Computed values

[PET-OMAD-S (machine-learned potential)] ordered YSc₁.₅Al₀.₅N₃ (#8) (remark: without LO-TO splitting): ω_max(Γ) = 691 cm⁻¹
[optB88-vdW] ordered NbW₀.₇₅Mo₀.₂₅ (#6), (001) in-plane biaxial strain of -4.5%, no out-of-plane cell relaxation: electronic density of states near the Fermi level (within about 0.2 eV) = 0.529 states/eV per atom
[DFT-PBEsol] cubic CsPbBr₃ (#221): formation energy = -1.40 eV/atom
[optB88-vdW] ordered Sn₀.₁₂₅Si₀.₃₇₅Ge₀.₅ (#156), applied [0001]–[1-100] shear of +1.5%: calculated VBM–CBM gap = 0.00 eV